First-principles data

HSE run on alpha-GeSe (Pnma), Sc_Ge finished: d_min(Sc–Se), q = +1 = 2.67 angstrom, Sc off-site displacement, q = +1 = 0.41 angstrom, d_min(Sc–Se), q = 0 = 2.68 angstrom, Sc off-site displacement, q = 0 = 0.44 angstrom, d_min(Sc–Se), q = -1 = 2.61 angstrom, Sc off-site displacement, q = -1 = 0.60 angstrom